{"compound": "PdCoGe", "space_group": "P63/mmc, #194", "method": "DFT (LDA)", "remark": "not the ground state", "computed E_gap [eV]": 0.00}
{"compound": "NaCrP2S7", "space_group": "C2, #5", "method": "PET-OMat-S (machine-learned potential)", "average volume per atom [Å^3/atom]": 25.5}
{"compound": "CoNiIn", "space_group": "P3m1, #156", "method": "PET-OMat-S (machine-learned potential)", "frequency of the lowest Γ-point optical mode (negative values denote imaginary frequencies) [cm⁻¹]": 93.44}
{"compound": "In3Sn", "space_group": "Cmmm, #65", "system": "-0.75% biaxial strain parallel to (010)", "method": "PET-OMAD-S (machine-learned potential)", "remark": "doubtful: it relaxed to a cell whose proportions differ from the given one's by over 8%", "strain energy E_s [meV/atom]": 0.065, "average in-plane stress (σ_xx + σ_yy)/2 (tensile > 0) [GPa]": -0.065}
{"compound": "InB3N4", "space_group": "P-43m, #215", "method": "RPBE+D3", "average volume per atom [Å^3/atom]": 8.1}
{"compound": "Tl2Ga2SbBi3", "space_group": "Pm", "system": "-3.6% biaxial strain in the (001) plane", "method": "DFT-PBEsol", "average volume per atom [Å^3/atom]": 27.7}
{"compound": "Ti", "space_group": "Im-3m", "method": "DFT-PBEsol", "D(E) averaged from about 0.2 eV below to about 0.2 eV above E_F [states/eV per atom]": 2.144, "average band velocity magnitude at E_F [10⁵ m/s]": 3.124}
{"compound": "Zn2HfSnN4", "space_group": "Pc", "system": "+0.75% uniaxial strain along [010]", "method": "DFT-PBE", "remark": "doubtful", "hole effective mass (harmonic mean over directions) [m_e]": 1.453}
{"compound": "Ba3ZrTi2O9", "space_group": "P4/mmm, #123", "method": "hybrid DFT (HSE06)", "computed E_gap [eV]": 3.25}
{"compound": "YAsSe2Te", "system": "2D sheet", "method": "hybrid DFT (HSE06)", "computed lowest direct bandgap [eV]": 1.868}
{"compound": "CsCl-type thorium monophosphide", "method": "DFT (r2SCAN)", "formation energy per atom [eV atom⁻¹]": -1.31, "measured": "ThP (Fm-3m): formation enthalpy -83.2 kcal/mol, or -1.8 eV/atom (single crystal, 298 K)"}
{"compound": "Ba2PSbS6", "space_group": "Fm-3m, #225", "method": "MACE-MPA-0 (machine-learned potential)", "average volume per atom [Å^3/atom]": 24.2}